{"formula": "Mo7Ti", "sg": "P4/mmm, tetragonal", "case": "-3% (001) biaxial strain", "xc": "N12", "volume per atom [A^3/atom]": 14.8}
{"formula": "Sc2YAl2N5", "sg": "R3m", "case": "+3% biaxial strain in the (0001) plane", "xc": "SOGGA", "volume per atom [A^3/atom]": 11.1}